Q: What does LAK on r2SCAN geometries give for an O atom (bonded to 2 In and 1 Ga; 2.99 Å from the defect) at interstitial H (charge -1; as a hydroxyl; nearest metals Ga at 2.3 Å, Zn at 2.6 Å, Ga at 2.7 Å, Ga at 3.0 Å and In at 3.6 Å) in low-density a-InGaZnO4 (ρ = 5.24 g/cm³) (remark: such values missed their lab check; a learned potential made the glass; metals trap two of the electrons, and in HSE06 such forms are almost never as stable as charge +1)?
A: The ¹⁷O quadrupole coupling C_Q (eQV_zz/h) is 3.91 MHz.

Task: estimate the r2SCAN meta-GGA result for an O atom (bonded to 1 In and 2 Ga; 3.47 Å from the defect) at interstitial H (charge +1; as a hydroxyl; nearest metals Ga at 2.3 Å, Ga at 2.4 Å, Ga at 2.5 Å, Ga at 2.8 Å and Ga at 3.4 Å) in amorphous In-Ga oxide (In:Ga = 1:5) (remark: such values missed their lab check; a learned potential made the glass; includes a lasting rearrangement of the glass).
Answer: ¹⁷O quadrupole coupling C_Q (eQV_zz/h) 4.30 MHz and ηQ 0.63